First-principles data

ordered AlSb₀.₅As₀.₂₅P₀.₂₅ (P4̄2m), Mg on the Al site, 1 in 16 by WC (remark: doubtful: it includes the strain energy of another functional's geometry) → substitution energy 0.29 eV
GeTiO₃, atomically thin sheet by hybrid DFT (HSE06) → computed maximum bandgap in the neighbourhood of the Fermi energy 2.708 eV, computed energy of the lowest unoccupied state relative to the highest occupied state 2.708 eV
(1 0 0) TlGaSeTe surface (P4/mbm), 8.5 Å film by PET-OMat-S (machine-learned potential) → surface energy σ 0.10 J/m^2
Ga3P3H2 (R3m), sheet, 1 layer by r2SCAN+D3(BJ) (remark: doubtful: it includes the strain energy of another functional's geometry) → formation energy from the elements -0.26 eV atom⁻¹
KInS2 (R-3m), (11-20) surface, 7.8 Å film by HSE06@PBE → computed band gap 3.37 eV
MoGeSi (I4mm), (110) surface, 11.5 Å film by rev-vdW-DF2 → work function φ 4.49 eV
LuScSi₂O₇ (C2), Cl on the O site (site 4 of 4), 1 in 21 by DFT-PBE → net spin magnetization integrated over the cell 0.926 μB, largest local spin magnetic moment μ_spin 0.362 μB
ordered Zn₀.₅Cd₀.₅Te (P4̄m2) by PBE0@PBE → computed maximum bandgap in the neighbourhood of the Fermi energy 2.658 eV, computed energy of the lowest unoccupied state relative to the highest occupied state 2.658 eV
(101̄0) hcp Tc surface (P6₃/mmc), 4.7 Å film by DFT-PBE → electronic density of states near the Fermi level (within about 0.2 eV) 1.175 states/eV per atom
K2TaNbO6 (R3m) by DFT (r2SCAN) (remark: doubtful: it includes the strain energy of another functional's geometry) → mixing enthalpy with respect to R3m KNbO₃ and R3m KTaO₃ 4.713 meV/atom
CuSn4 (Ccce), (110) surface, 11.1 Å film by DFT-PBEsol → average nearest-neighbor distance ⟨dNN⟩ 2.656 Å, slab thickness between the outermost nuclei 10.07 Å, shortest nearest-neighbor distance 2.627 Å
LaSeBr (Pnma) by PET-MAD-S 1.6 (machine-learned potential) (remark: without LO-TO splitting) → ω_max(Γ) 169 cm^-1
TaW₃Se₈ (P6̄m2), neutral Se antisite on the W site (site 2 of 2), 36-atom cell by rev-vdW-DF2 → electronic density of states near the Fermi level (within about 0.4 eV) 0.297 states/eV per atom
LaAgF₄ (R3̄m) by SevenNet-l3i5 (machine-learned potential) → lowest optical-branch frequency at the BZ center (negative for an imaginary mode) 45.51 cm^-1
ordered InTe₀.₅Se₀.₅ (R3m), atomically thin sheet, 2 layers by LDA (VWN) → hole effective mass (harmonic mean over directions) 1.517 m₀
(1 0 0) bct In surface, 5.0 Å film by WC (remark: doubtful: it includes the strain energy of another functional's geometry) → surface energy σ 0.55 J/m^2; vs experiment: In (I4/mmm): mean surface energy 0.674 J/m² (high temperature, near melting point)